Simulation summary

- monoclinic PdSe4Ti2 (space group C2/m, #12): r2SCAN shear modulus G 31.5 GPa, Young's modulus of elasticity 82.7 GPa, Poisson's ratio ν 0.31, ρ 6.13 g/cm^3, bulk modulus B 73.8 GPa, elastic anisotropy index Aᵁ 0.62
- monoclinic C14H12FeN2O6 (space group C2/c, #15): r2SCAN+rVV10 electron effective mass m* (in-plane) 6.4 m₀, electron density-of-states effective mass 6.6 m₀, NC (300 K) 4.3e+20 cm⁻³, separation between the lowest conduction band and the next one of the same spin 0.00 eV, m*_DOS,h 17 m₀, valence band effective density of states Nv at 300 K 1.8e+21 cm⁻³
- hexagonal MgNi6Si4 (space group P-6m2, #187): r2SCAN density of states at the Fermi energy 0.32 per eV per atom
- orthorhombic Au4Y3Zn2 (space group Amm2, #38): r2SCAN Y 4d PDOS at EF (states/eV/Y atom) 0.98, Au 5d PDOS at EF (states/eV/Au atom) 0.060, Zn 3d PDOS at EF (states/eV/Zn atom) 0.007